Computed values

BEEF-vdW predicts that monoclinic CuZnGaSe3 (Cc) (remark: doubtful: it includes the strain energy of another functional's geometry) has an energy per atom referenced to the Cm-ordered phase with 71% unlike pairs of -1.377 meV/atom.
SCAN gives monoclinic PbCdSn2Te4 (P2/m) an enthalpy of formation of -0.26 eV atom⁻¹.
SCAN+rVV10 predicts that rhombohedral NaBe4P3 (R-3m) has an enthalpy of formation of -0.44 eV atom⁻¹.
OFR2 gives tetragonal CaMgNiGa2 (P4/mmm) (at 6 GPa) a DOS within ~0.2 eV of EF of 0.453 states/eV per atom.
SCAN predicts that hexagonal FeI3 (P6_3/mcm) (on the lattice of RuI3) has a calculated band gap of 0.00 eV.
PBEsol gives Bi2Ge2O7 (Fd-3m) an electron band mass of 0.57 m0.
PET-MAD-S 1.6 (machine-learned potential) predicts that CaRh3Ge2 (P6/mmm) (remark: without LO-TO splitting) has a highest Γ-point phonon frequency of 276 1/cm.
LDA gives trigonal TiNiCuAl (P-3m1) (on the lattice of HfNiCuAl) a DOS within ~0.2 eV of EF of 0.597 states/eV per atom.
r2SCAN gives orthorhombic Nb5Ag (Cmmm) (+0.8% uniaxial strain along [001]) a DOS within ~0.2 eV of EF of 0.909 states/eV per atom, a strain energy per atom of 0.569 meV/atom and a stress along the uniaxial loading direction (positive for tension) of 1.196 GPa.
MACE-MPA-0 (machine-learned potential) gives orthorhombic Sc2ZnCoGa4 (Amm2) a Hill-averaged shear modulus GH of 55.87 GPa, a VRH Young's modulus of 139.9 GPa, a ν (Hill average) of 0.252, a longitudinal acoustic velocity (polycrystalline average) of 5.154 km/s, an isotropic aggregate VS of 2.969 km/s and a θD from elastic constants of 388.3 K.
r2SCAN gives tetragonal Ba2CdGe2O7 (P-42_1m) (on the lattice of Ba2CuGe2O7) an electron band mass of 0.40 m0.
r2SCAN predicts that trigonal ULa2O6 (P-3m1) has a V/N of 14.5 Å³/atom.
PET-OMat-S (machine-learned potential) gives trigonal NaRhS2 (P-3m1) a V/N of 18.2 Å³/atom.
Measurements on C (phase not stated) find a band gap of 5.2 eV. HSE06 gives C (P43212) a calculated band gap of 6.27 eV.
HSE06 gives monoclinic Cu2HgZrS2Te2 (C2) (-1.5% uniaxial strain along [001]) a largest S–ligand distance in the first coordination shell of 2.645 Å and an average Poisson strain of 0.621 %.
PBEsol+SOC gives tetragonal Co2Al3 (I4/mmm) a DOS within ~0.2 eV of EF of 0.448 states/eV per atom, a largest local spin magnetic moment μ_spin of 0.563 Bohr magnetons and a largest orbital moment magnitude on any atom of 0.025 Bohr magnetons.